Calculated properties

CrScY2S6 (#14); r2SCAN meta-GGA; Y 4d orbital occupancy per atom 1.7; Sc 3d orbital occupancy per atom 1.6; Cr 3d orbital occupancy per atom 4.7; barycentre of the filled part of the Cr 3d band referenced to the valence band edge Ev -2.18 eV; S 3p orbital occupancy per atom 4.8; barycentre of the filled part of the S 3p band referenced to the valence band edge Ev -2.44 eV
La6As5Se (#12); r2SCAN+rVV10; La 5d orbital occupancy per atom 1.9; La 4f orbital occupancy per atom 0.2; occupied La 4f band center relative to the Fermi level -2.00 eV; As 4s orbital occupancy per atom 1.5; occupied As 4s band center relative to the Fermi level -10.24 eV; As 4p orbital occupancy per atom 3.8
Mg3Ba2F10 (#12); r2SCAN meta-GGA; Ba 5p orbital occupancy per atom 5.9; barycentre of the filled part of the Ba 5p band referenced to the valence band edge Ev -8.45 eV; F 2p orbital occupancy per atom 5.8; barycentre of the filled part of the F 2p band referenced to the valence band edge Ev -1.35 eV
In3RhLa2 (#25); r2SCAN meta-GGA; La 5d orbital occupancy per atom 2.1; occupied La 5d band center relative to the Fermi level -2.02 eV; La 4f orbital occupancy per atom 0.2; occupied La 4f band center relative to the Fermi level -1.27 eV; Rh 4d orbital occupancy per atom 8.4; occupied Rh 4d band center relative to the Fermi level -1.93 eV